Simulation summary

r²SCAN-D4/SMD//B3LYP-D4 gives the OH⁻-induced splitting of the Si–Si linkage in Si(SiH3)(OH)2-SiH3 (a molecular model of silicon) in water with N(CH3)4⁺ present (3 additional explicit water molecules, 1 M preassociated etchant, associative pathway) (remark: this method missed its lab check) a ΔG(separated reactants → reactant complex) at 25 °C of -30.7 kJ mol⁻¹, a G_rel of the 1st TS (forming Si–O bond, 25 °C, zero at separated reactants) of 27.1 kJ mol⁻¹, a relative Gibbs energy of intermediate 1 (adduct, 25 °C, separated reactants = 0) of 8.4 kJ mol⁻¹, a Gibbs energy of the 2nd intermediate with respect to the infinitely separated reactants at 25 °C (bond ruptured, new group attached to the centre) of -22.7 kJ mol⁻¹, a ΔG(TS3, H transfer) vs. separated reactants at 25 °C of -30.5 kJ mol⁻¹ and a product-complex free energy at 25 °C, referenced to the free reactants of -123.9 kJ mol⁻¹.

r²SCAN with semicore states predicts that an In atom (bonded to 6 O at 2.09 to 2.29 Å) (the lower in coupling of 2 such) in amorphous InGaZnO4 (cooled at 3 K/ps) (defect-free, quenched sample 8) (remark: such values missed their lab check, which had only other elements; a learned potential made the glass) has a ¹¹⁵In quadrupolar coupling constant C_Q of -261 MHz.

transition-state theory on optB88-vdW//r²SCAN+rVV10 gives MoCl5 adsorbed on a full inhibitor layer of acetylacetone (enol) (bound by Hacac + NH2* → C5H7O2* + NH3; 3.4 per nm²), less one molecule per cell, on amorphous Si3N4 surface with 4.3 NH2 nm⁻² and 4.3 NH nm⁻² (surface cell area 1.16 nm²) (remark: not checked against measurements; one patch of a glass that a learned potential made; the slab has a lower form; with estimated vibrations) an Arrhenius parameter Ea of molecular desorption at 400 °C of 1.55 eV, a log10 of the molecular desorption rate constant in s⁻¹ at 250 °C of 4.1, a log10 of the molecular desorption rate constant in s⁻¹ at 400 °C of 7.5 and a log10 of the molecular desorption rate constant in s⁻¹ at 550 °C of 9.6.

rev-vdW-DF2 with HSE06 band edges gives interstitial Zn in ZrO2 (space group Pca21) (with the pure elements as reservoirs) (remark: a lower state may be missing; not checked against measurements) an energy of defect formation with the Fermi level at the gap centre of 2.80 eV and an equilibrium charge state for a mid-gap Fermi level of 2 e.